Computed values

Formula & Space group & Case & Theory & Plasma frequency of the Drude term [eV] \\
\hline
layered TiLiO$_2$ & - & - & r2SCAN, from the optical spectrum & 2.73 \\
Ti$_7$Mg$_{14}$O$_{12}$N$_9$ & P$\bar{3}$m1 & - & r2SCAN, from the optical spectrum & 2.81 \\
LaSr$_3$O$_4$ & Pm$\bar{3}$m & wavelength: 555, thickness: 200 & PBEsol, from the optical spectrum & 3.78 \\
Ga$_3$Li & P4$_2$/mnm & - & r2SCAN, from the optical spectrum & 6.55 \\
Sn$_8$Pd$_8$Mg$_7$Tm & F$\bar{4}$3m & - & r2SCAN, from the optical spectrum & 5.04 \\
RuMgDy$_4$ & F$\bar{4}$3m & - & r2SCAN, from the optical spectrum & 1.06 \\
GaCu$_3$S$_4$ & P$\bar{4}$3m & - & r2SCAN, from the optical spectrum & 3.64 \\
Bi$_{12}$LaSr$_{15}$Br$_4$ & Im$\bar{3}$m & - & r2SCAN+rVV10, from the optical spectrum & 2.24 \\